With optB88-vdW on rev-vdW-DF2 geometries, we obtain for an ordered monolayer of C6H6O (R-OH → RO* + H*, R = phenyl, H* on a surface anion) on bare anatase TiO2(101) (remark: not checked against measurements; a small difference, which magnifies errors) a grafting energy per additional molecule between grafting densities of 2.58 and 3.45 nm⁻² (negative = favourable) of -1.6 eV and a grafting energy per additional molecule between grafting densities of 3.45 and 5.17 nm⁻² (negative = favourable) of -0.8 eV.